Calculated properties

* layered hexagonal AlN alloyed with Gd (16.7% of the cation sublattice), flat layers imposed, in-plane cell vectors of the wurtzite phase's (0001) plane scaled by +1% biaxial strain, one special quasi-random Al₄₀Gd₈N₄₈ cell: r²SCAN (remark: not checked against measurements) energy relative to the wurtzite film 371.3 meV per formula unit
* layered hexagonal GaN alloyed with B (16.7% of the cation sublattice), flat layers imposed, in-plane cell vectors of the wurtzite phase's (0001) plane scaled by 0% biaxial strain, one special quasi-random Ga₄₀B₈N₄₈ cell: PBEsol (remark: not checked against measurements) energy relative to the wurtzite film 409.4 meV per formula unit
* layered hexagonal AlN alloyed with Sc (41.7% of the cation sublattice), flat layers imposed, in-plane cell vectors of the wurtzite phase's (0001) plane scaled by -1% biaxial strain, one special quasi-random Al₂₈Sc₂₀N₄₈ cell: HSE06 on r²SCAN+rVV10 geometries (remark: not checked against measurements) energy relative to the wurtzite film 234.4 meV per formula unit
* planar-constrained hexagonal h-AlN with 8.33% of the cations replaced by Ca and 8.33% by Si, in-plane cell vectors of the wurtzite phase's (0001) plane scaled by -2% biaxial strain, one special quasi-random Al₄₀Ca₄Si₄N₄₈ cell: PBEsol (remark: not checked against measurements) energy relative to the wurtzite film 583.1 meV per formula unit
* layered hexagonal GaN alloyed with Lu (16.7% of the cation sublattice), flat layers imposed, in-plane cell vectors of the wurtzite phase's (0001) plane scaled by -2% biaxial strain, one special quasi-random Ga₄₀Lu₈N₄₈ cell: LDA (remark: not checked against measurements) energy relative to the wurtzite film 554.2 meV per formula unit
* layered hexagonal GaN alloyed with B (4.17% of the cation sublattice), flat layers imposed, in-plane cell vectors of the wurtzite phase's (0001) plane scaled by +2% biaxial strain, one special quasi-random Ga₄₆B₂N₄₈ cell: LDA (remark: not checked against measurements) energy relative to the wurtzite film 460.7 meV per formula unit
* layered hexagonal (held flat) ZnO with Mg on 33.3% of the cation sites, clamped to the wurtzite phase's (0001) plane at 0% biaxial strain, one quasi-random Zn32Mg16O48 cell: LDA (remark: not checked against measurements) energy relative to the wurtzite film 211.2 meV per formula unit
* planar-constrained hexagonal h-AlN with 8.33% of the cations replaced by Mg and 8.33% by Ti, in-plane cell vectors of the wurtzite phase's (0001) plane scaled by -3% biaxial strain, one special quasi-random Al₄₀Mg₄Ti₄N₄₈ cell: LDA (remark: not checked against measurements) energy relative to the wurtzite film 538.5 meV per formula unit